First-principles data

Calculations on H_i near the a-Hf$_{0.5}$Zr$_{0.5}$O$_{2}$/a-SiO$_{2}$ interface (host a-Hf$_{0.5}$Zr$_{0.5}$O$_{2}$, depth from interface 1: 4.5 Å, bonded neighbors: 1 O at q = +2, 1 Hf and 1 Zr at q = -2) with HSE06 (remark: one site in one model; the glass itself may hold the carrier; its depth differs with its charge; this method missed its lab check; includes rebonding) yield a vertical charge transition level above the VBM of amorphous Hf$_{0.5}$Zr$_{0.5}$O$_{2}$ (charge -2 → -1) of 3.82 eV, a Franck-Condon shift in the final state of the -2 → -1 charge transition of 1.36 eV and a ΔQ (-1/-2) of 20.1 amu^½ Å.